DFT results

Calculations on TeAt (C2/m) with r2SCAN+rVV10 yield a nearest neighbours (Te–At) of 2.88 Å and a nearest neighbours (Te–Te) of 2.93 Å.

Calculations on K2Y4Cu4S9 (C2/m) with DFT-r2SCAN yield a nearest neighbours (Cu–S) of 2.33 Å, a nearest neighbours (Y–S) of 2.67 Å and a nearest neighbours (K–S) of 3.14 Å.

Calculations on Y2Ir4SnGe3 (P-4m2) with DFT-r2SCAN yield a nearest neighbours (Ir–Ge) of 2.39 Å, a nearest neighbours (Ir–Sn) of 2.59 Å and a nearest neighbours (Y–Ge) of 3.19 Å.

Calculations on YTiF7 (P21/c) with DFT-r2SCAN yield a nearest neighbours (Ti–F) of 1.86 Å and a nearest neighbours (Y–F) of 2.16 Å.

With DFT-r2SCAN, we obtain for YbMgGe (Pnma) a nearest neighbours (Mg–Ge) of 2.74 Å and a nearest neighbours (Yb–Ge) of 3.04 Å.

Calculations on Zr2RuAu (P4/mmm) with DFT-r2SCAN yield a nearest neighbours (Zr–Ru) of 2.82 Å and a nearest neighbours (Zr–Au) of 2.99 Å.

With DFT-r2SCAN, we obtain for Sc6MnIn2 (P-62m) a nearest neighbours (Sc–Mn) of 2.75 Å and a nearest neighbours (Sc–In) of 3.10 Å.

Calculations on FrCuCl2 (Cmcm) with r2SCAN+rVV10 yield a nearest neighbours (Cu–Cl) of 2.25 Å and a nearest neighbours (Fr–Cl) of 3.54 Å.

Calculations on C21H15FO2 (P21) with r2SCAN+rVV10 yield a nearest neighbours (C–H) of 1.08 Å, a nearest neighbours (C–O) of 1.22 Å, a nearest neighbours (C–F) of 1.35 Å and a nearest neighbours (C–C) of 1.38 Å.

With DFT-r2SCAN, we obtain for LaRhSi3 (I4mm) a nearest neighbours (Rh–Si) of 2.38 Å and a nearest neighbours (La–Si) of 3.14 Å.

Calculations on Zr8C4ON3 (R-3m) with DFT-r2SCAN yield a nearest neighbours (Zr–C) of 2.27 Å, a nearest neighbours (Zr–N) of 2.33 Å and a nearest neighbours (Zr–O) of 2.38 Å.

With r2SCAN+rVV10, we obtain for CsHF (I4/mmm) a nearest neighbours (H–H) of 0.76 Å, a nearest neighbours (H–F) of 2.27 Å and a nearest neighbours (Cs–F) of 2.85 Å.

With r2SCAN+rVV10, we obtain for PbSc2Te4 (Cmcm) a nearest neighbours (Sc–Te) of 2.90 Å and a nearest neighbours (Pb–Te) of 3.08 Å.

With r2SCAN+U, we obtain for double perovskite BaYMn2O6 (C2/m) a nearest neighbours (Mn–O) of 1.91 Å, a nearest neighbours (Y–O) of 2.38 Å and a nearest neighbours (Ba–O) of 2.59 Å.

Calculations on Ir4InSn6 (I-42m) with DFT-r2SCAN yield a nearest neighbours (Ir–Sn) of 2.60 Å and a nearest neighbours (Ir–In) of 3.13 Å.

Calculations on YScAg4 (C2/m) with DFT-r2SCAN yield a nearest neighbours (Ag–Ag) of 2.87 Å, a nearest neighbours (Sc–Ag) of 2.92 Å and a nearest neighbours (Y–Ag) of 3.01 Å.